{"formula": "Ca6S5", "sg": "No. 12", "case": "(010)-oriented surface, 17.9 Å thin film", "xc": "HSE06", "surface energy [J/m²]": 0.93}
{"formula": "NbVC", "sg": "No. 12", "case": "(010)-oriented surface, 9.0 Å thin film", "xc": "HISS", "density of states within about 0.2 eV of the Fermi level [states/eV per atom]": 0.410}
{"formula": "RhCoCuAl3", "sg": "No. 38", "case": "(010)-oriented surface, 4.1 Å thin film", "xc": "r²SCAN", "mean distance to the nearest neighbour [Å]": 2.474, "distance between the film's outermost nuclei [Å]": 2.466, "shortest distance between two atoms [Å]": 2.414}
{"formula": "SrLaCuTe3", "sg": "No. 2", "case": "neutral La-on-Sr antisite, 36-atom cell, μi = μi(pure element)", "xc": "PBEsol", "formation energy [eV]": 0.14}